Calculated properties

hexagonal In₂SnTi₁₂Tl (space group P6̄m2), uniaxial strain ε = +0.75% along [0001]; PBEsol; unit-cell edge length a: 5.828 Å; c-axis lattice parameter: 9.536 Å; ρ_calc: 6.672 g/cm³; mean NN distance: 2.889 Å; d_min(Sn–first shell): 2.912 Å; first-shell Sn bond distance (max.): 2.914 Å
TaNbC2 (space group P-6m2); PBEsol; D(E) averaged from about 0.2 eV below to about 0.2 eV above EF: 0.814 states/eV per atom; ⟨vF⟩: 3.570 10⁵ m/s
rhombohedral IrRu (space group R3̄m); AM05 (remark: doubtful: it includes the strain energy of another functional's geometry); E − E(P4/mmm): 20.67 meV/atom
trigonal CGa₂S (space group P3m1); PET-OMAD-S (machine-learned potential); E_f: -0.1 eV per atom